Calculated properties

F2NiO2Sb in C2/c, #15 by PBE+U => magnetic moment 0.00 μB per atom